Formula  Space group  Case  Method  Remark  Result
Pb2HfTiO6  P4mm  neutral Hf vacancy, 40-atom cell, from the pure elements  r2SCAN+rVV10  doubtful: it includes the strain energy of another functional's geometry  defect formation enthalpy ΔH_f 14.60 eV
iridium monosilicide(0 0 1) slab  P213, #198  film 9.5 angstroms in thickness  r2SCAN  -  surface energy per unit area 1.41 J m-2
WMoS2Se2  Cm, #8  sheet, 2L  PBE+D3(BJ)  doubtful  E_vac − E_VBM 5.14 eV
In2SeS  Pmn21, #31  -  PBEsol  -  cell length a 4.036 Å; b-axis lattice constant 10.87 Å; lattice parameter c 4.424 Å
ScInGeSiO7  P1, #1  -  PBEsol  doubtful  directional harmonic mean hole mass ⟨1/m_h*⟩⁻¹ 2.003 mₑ
Cd2STe(11-20) slab  P3m1, #156  film 8.7 angstroms in thickness  PBEsol  -  electron affinity (EA) 4.04 eV
Na3LiAgCl3Br2  Imm2, #44  -  HSE06  -  calculated VBM–CBM gap 4.35 eV
SrCa  P4/mmm  -  PBEsol+D3(BJ)  -  calculated VBM–CBM gap 0.00 eV
Hf2ZrS6  C2/m  sheet, 2 layers  LDA  -  E_vac − E_VBM 6.50 eV
HfTiSi2(1 0 0) slab  Pmn21, #31  film 5.5 angstroms in thickness  PBE  doubtful: it includes the strain energy of another functional's geometry  surface energy per unit area 1.88 J m-2
BAlAsBi(11-20) slab  R3m, #160  film 5.9 angstroms in thickness  PET-MAD-S 1.6 (machine-learned potential)  -  surface energy per unit area 0.66 J m-2
Ag2VAlO4  P-3m1, #164  neutral O self-interstitial (O_i), 32-atom simulation cell  PBE  -  average DOS within approximately ±0.4 eV of the Fermi level 0.228 states/eV per atom; spin polarization near E_F 70.65 %; net magnetic moment of the simulation cell (spin only) 5.867 μB; max. atomic spin moment m_s 1.395 μB
orthorhombic ZnSiN2  Pna21  Ga substituting for Si, 12.5% Ga  PBE  doubtful: the moment doesn't fit the electron count, so bands are partly filled on this k-mesh  net magnetic moment of the simulation cell (spin only) 0.838 μB; max. atomic spin moment m_s 0.078 μB
IrPtAu2  P-6m2  (11-20) surface, 5.5 Å film  PBE  -  work function 5.27 eV
Mg2Cl3Br  P-6m2  (11-20) surface, 6.5 Å film  PBEsol  -  E_vac − E_VBM 6.68 eV
CrGe2SeS2  Immm, #71  -  r2SCAN  -  average DOS within approximately ±0.4 eV of the Fermi level 0.249 states/eV per atom; spin polarization near E_F 98.18 %; max. atomic spin moment m_s 3.799 μB